## intermetallic SrCa2Pt2 (space group No. 127)
DFT (r2SCAN) results
electric field gradient (EFG) Vzz at strontium nuclei: 7.40 ×10²¹ V/m²
asymmetry parameter of the electric field gradient at Sr: 0.00
Sr quadrupolar coupling constant CQ (absolute value): 54.6 MHz
maximum strontium nuclear quadrupole resonance (NQR) frequency: 9.10 MHz
electric field gradient (EFG) Vzz at calcium nuclei: 3.30 ×10²¹ V/m²
asymmetry parameter of the electric field gradient at Ca: 0.00

## intermetallic Sc4NiAg3 (space group No. 123)
DFT (r2SCAN) results
electric field gradient (EFG) Vzz at nickel nuclei: 0.53 ×10²¹ V/m²
asymmetry parameter of the electric field gradient at Ni: 0.00
Ni quadrupolar coupling constant CQ (absolute value): 2.08 MHz
maximum nickel nuclear quadrupole resonance (NQR) frequency: 1.04 MHz

## rhenium bromide ReBr4 (space group No. 12)
r2SCAN+rVV10 results
electric field gradient (EFG) Vzz at rhenium nuclei: -29.3 ×10²¹ V/m²
asymmetry parameter of the electric field gradient at Re: 0.35
Re quadrupolar coupling constant CQ (absolute value): 1375 MHz
maximum rhenium nuclear quadrupole resonance (NQR) frequency: 403 MHz

## CaScAlSiO6 (space group P21/c)
DFT (r2SCAN) results
electric field gradient (EFG) Vzz at calcium nuclei: 4.03 ×10²¹ V/m²
asymmetry parameter of the electric field gradient at Ca: 0.60
Ca quadrupolar coupling constant CQ (absolute value): 3.98 MHz
maximum calcium nuclear quadrupole resonance (NQR) frequency: 0.820 MHz
electric field gradient (EFG) Vzz at scandium nuclei: 0.85 ×10²¹ V/m²
asymmetry parameter of the electric field gradient at Sc: 0.43